Within optB88-vdW//r2SCAN+rVV10, the reaction O-H* + Si2Cl6 → O-Si(SiCl3)Cl2* + HCl on a-SiO2 (4.1 OH/nm²) (surface cell area 1.45 nm²) (remark: r2SCAN+rVV10 missed its lab check on barriers; one patch of a glass that a learned potential made; the saddle may be that of another motion; the slab has a lower form) is found to have an activation energy from the adsorbed state of 0.90 eV and a TS energy relative to separated reactants of -0.13 eV. The reaction Si-H* + Hf(MeCp)2Me(OMe) → Si-Hf(MeCp)2Me* + MeOH (Hf(MeCp)2Me(OMe) = methoxo(methyl)bis(methylcyclopentadienyl)hafnium) on silicon (100) surface, 2×1 dimer reconstruction, with one hydrogen atom on each dimer atom (surface cell area 1.18 nm²) was studied in HSE06-D3(BJ)//r2SCAN+rVV10 (remark: r2SCAN+rVV10 missed its lab check on barriers; a lower path may exist; the saddle may be that of another motion), where its activation energy from the adsorbed state equals 1.23 eV and its TS energy relative to separated reactants equals 0.39 eV.